surface reaction Al(C₂H₅)₂* + TiI₄* → Al(C₂H₅)₂I* + TiI₃* on the Al-terminated γ-TiAl(110) surface; rev-vdW-DF2 (remark: the saddle has no imaginary mode on a rigid slab; the program warned about an electronic state; close to its periodic image, so may depend on the cell's size; a reactant or product has no intact minimum); Ti-I distance in the transition state (breaking bond): 3.80 Å; Al-I distance in the transition state (forming bond): 3.42 Å; net Bader charge on the adsorbate in the transition state: -2.00 e
the reaction Ti(HI)(NH)I* → Ti(NH)I* + HI* on N/Ti-terminated TiN(100); rev-vdW-DF2; Ti-I distance in the transition state (breaking bond): 3.63 Å; magnitude of the transition state's imaginary frequency (rigid slab): 46 cm-1; net Bader charge on the adsorbate in the transition state: -0.25 e; zero-point correction to the forward barrier: 0.01 eV